Crystal	Space group	System	Method	Remark	Only stable charge [e]
rhombohedral Sb₂Te₃	-	point defect S_Te, on the 6c site with 3 Sb neighbours at a mean 3.00 Å	HSE06	this method missed its lab check	0.00
diamond cubic Si	Fd-3m	interstitial Ni	r2SCAN with HSE06 band edges	a lower state may be missing; a further charge may be stable	0.00
cubic CdS	F4̄3m	point defect Mg_Cd	r2SCAN with HSE06 band edges	-	0.00
CuAu-ordered Ga₀.₅Al₀.₅As	P4̄m2	point defect Sb_As, an ordered alloy	DD-RSH-CAM	-	0.00
GaAs	-	point defect Al_Ga	DD-RSH-CAM	-	0.00
Si2CN4	Aea2	interstitial Li	HSE06	a lower state may be missing; the carriers may be the host's own; a further charge may be stable; this method missed its lab check	1
cubic CeO₂	-	point defect Liᵢ	r2SCAN with HSE06 band edges	a lower state may be missing; a further charge may be stable	1
GeSi3	P-4m2	Sn on Ge's site, an ordered alloy	DD-RSH-CAM	this method missed its lab check	0.00
ZnSe	-	point defect S_Se	DD-RSH-CAM	-	0.00
Cu₂O	Pn3̄m	point defect Au_Cu	DD-RSH-CAM	a further charge may be stable	0.00
macedonite (PbTiO₃)	-	point defect Zr_Ti	r2SCAN with HSE06 band edges	-	0.00
cubic BAs	-	point defect Sb_As	r2SCAN with HSE06 band edges	-	0.00